* Eu₂AmTaO₆ (No. 14): r²SCAN shifted to the HSE06 gap calculated onset above band gap 0.06 eV, onset of direct absorption at 10 per μm 1.21 eV, direct absorption at 589 nm 0.27 per μm, efficiency of an ideal solar cell 0.5 μm thick by direct absorption 28.7 %
* C₆H₆N₄O₄ (No. 9): r²SCAN+rVV10 shifted to the HSE06 gap calculated onset above band gap 0.09 eV, onset of direct absorption at 10 per μm 2.34 eV, direct absorption at 589 nm 0.00 per μm, efficiency of an ideal solar cell 0.5 μm thick by direct absorption 14.3 %
* NdSe₂ (No. 14): r²SCAN+rVV10 shifted to the HSE06 gap (remark: 4f levels left out) calculated onset above band gap 1.34 eV, onset of direct absorption at 10 per μm 1.81 eV, efficiency of an ideal solar cell 0.5 μm thick by direct absorption 3.1 %
* RbHg₂MnBr₈ (No. 2): r²SCAN+U+rVV10 shifted to the HSE06 gap calculated onset above band gap 0.40 eV, onset of direct absorption at 10 per μm 1.89 eV, direct absorption at 589 nm 14 per μm, efficiency of an ideal solar cell 0.5 μm thick by direct absorption 22.0 %